First-principles data

When monoclinic FeAl₂V₃O₁₂ (space group #12) is calculated with r2SCAN+U, the density is 3.82 g/cm³ and the energy above competing phases is 27 meV/atom.

We ran DFT-r2SCAN on cubic LiCa₃O (space group #221) and found that its formation energy is -1.17 eV/atom.

When orthorhombic NiGeTe (space group #61) is calculated with DFT-r2SCAN, the net magnetic moment is 0.00 μB/atom.

When Ca6Pb2ON (space group Fm-3m) (gap: HSE06, wavelength: 365, period: 100, width: 30, height: 150) is calculated with r2SCAN, with independent particles, the film's refractive index n at 365 nm is 3.24 and the film's extinction coefficient k at 365 nm is 1.40.